DFT results

PBEsol run on (110) tetragonal GaAu2Sb surface (I-42d, No. 122), 9.6 Å thick film finished: density of states N(E) averaged over approximately EF ± 0.2 eV = 0.444 states/eV per atom
PBEsol run on (110) orthorhombic HgCu2SiSe2Te2 surface (Fmm2, No. 42), 14.8 Å thick film finished: density of states N(E) averaged over approximately EF ± 0.2 eV = 0.461 states/eV per atom
PET-OMat-S (machine-learned potential) run on (010) monoclinic MoSc5N6 surface (C2/m, No. 12), 4.7 Å thick film finished: E_surf = 2.48 J m-2
HSE06 run on hexagonal Co3Si (P63/mmc, No. 194), Pb-on-Co substitution (Pb_Co), substitution level 1/18 (remark: doubtful: it includes the strain energy of another functional's geometry) finished: substitution energy = 2.86 eV